Formula; Symmetry; Case; Functional; Remark; Result; experiment
ZnSiO3; R32, #155; +3.6% uniaxial strain along [0001]; rigid-ion Morse (force field); -; "energy relative to the unstrained structure 15.20 meV per atom; uniaxial stress σ (positive in tension) 15.08 GPa"; -
Ni2ZnO4 (nickel zinc oxide); I41/a, #88; -; HSEsol; -; largest single-site spin moment (m_max) 0.869 μB; -
Mo3WSe8; Imm2; -; PBE+D3(BJ); -; "lattice parameter a 3.279 Å; cell parameter along the b axis 25.48 Å; unit cell dimension c 5.680 Å; D_calc 7.723 g/cm3; mean nearest-neighbour distance 2.529 Å"; -
SnZnS2; R3m; on the lattice of SnZnSe2; DFT-LDA; -; electron effective mass 0.39 m₀; -
InGaAs2; R-3m; -; DFT (r2SCAN); -; "N(E) within ~0.2 eV of E_F 0.556 states/eV per atom; average band velocity magnitude at E_F 7.437 10⁵ m/s"; -
CoPdCu; P-3m1; -; EAM (force field); -; lowest zone-center optical phonon frequency (negative if imaginary) 45.39 cm-1; -
KLiHI; P4mm, #99; -; PBE+D3(BJ); doubtful; reciprocal of the direction-averaged inverse hole effective mass 0.628 m₀; -
HfO2; C2/m; -; HSE06@PBE; -; theoretical band-gap energy 6.80 eV; HfO2 (phase not stated): band gap 5.9 eV